Simulation summary

Compound, Symmetry, Case, Method, Remark, Result
H_i in a-In-Sn-Zn-O (In:Sn:Zn = 1:1:1), -, "charge -1, as a hydroxyl whose O is bonded to Sn at 2.14 Å, Zn at 2.31 Å, Zn at 2.46 Å, with the next O 2.17 Å from H", r2SCAN, a learned potential made the glass; this method's wavenumbers just missed their lab check, harmonic O–H stretch wavenumber 3696 cm⁻¹; r(O–H) 0.969 Å; Bader charge of the hydrogen atom 0.57 e
the gas-phase insertion CuI + SiF2 → Cu(SiF2I), -, -, CCSD(T)//ωB97X-D3(BJ), "the same calculation in ωB97M-V missed its lab check on transition metals' reaction enthalpies; a species has a lower, rearranged form", 298 K reaction enthalpy -111.3 kJ mol⁻¹
Zr at the coincidence interface of Rh(111) with Si-terminated 3C-SiC(111), -, "one solute atom per 0.75 nm², matched at 4:3 surface cells, rotated by 30°, SiC strained by 0.7% and 0.7%", RPBE, "not checked against measurements; an idealized interface, with no sites tried inside the SiC", segregation energy at the preferred site with respect to the substitutional position in bulk Rh (negative = exothermic) -0.27 eV
Ge-Ge bond of the germanium cluster model GeH(GeH3)(OH)-GeH3 undergoing oxidation by H2O2 plus NH3 in aqueous solution, -, "3 further explicit waters, etchant at 1 mol/L, its parts already together, one-step oxidation", r²SCAN-D4/SMD//B3LYP-D4, this method missed its lab check, "ΔG_RC relative to isolated reactants (T = 25 °C) 17.8 kJ mol⁻¹; ΔG‡ relative to separated reactants for 2 Ge-O bonds forming, Ge-Ge bond breaking, O-O bond breaking and H transfer, 25 °C 68.7 kJ mol⁻¹; Gibbs free energy of the product complex relative to the separated reactants at 25 °C -342.9 kJ mol⁻¹"
amorphous phase of In-Ga-Zn-O with 10:1:1 cation stoichiometry, -, "Ga atom (bonded to 5 O at 1.89 to 2.00 Å), defect-free, quenched sample 6", HSE06 on r²SCAN geometries, such values missed their lab check; a learned potential made the glass, ⁷¹Ga quadrupole coupling constant (C_Q) 24.2 MHz
PtAl2, Fm-3m, "Nb migration by the vacancy mechanism, on Al's site, paired with a vacancy of Al", PBEsol on r²SCAN geometries, the same calculation in r2SCAN missed its lab check, activation energy for diffusion with a frozen-in vacancy concentration 1.06 eV
AlP (aluminium phosphide), No. 216, "in tension along [100], other stresses relaxed", r2SCAN, past the first instability in r2SCAN, shortest interatomic distance d(Al–P) at the highest stress for pairs that were neighbours before straining 2.62 Å; largest separation of initially neighbouring aluminum and phosphorus atoms at the highest stress reached 2.62 Å
Be-substituted rocksalt SrO (2 Be_Sr per 16-f.u. cell), -, "one quasi-random cell, stress-free, space group P-1, pseudocubic axes a ≤ b ≤ c, single domain at 0 K and fixed strain", r²SCAN+rVV10 with PBEsol's Born charges and ε∞, this method missed its lab check, static relative permittivity ε_r (lowest principal value) 13.4; intermediate principal component of the diagonalized static dielectric tensor 13.9; largest principal static dielectric constant 14.9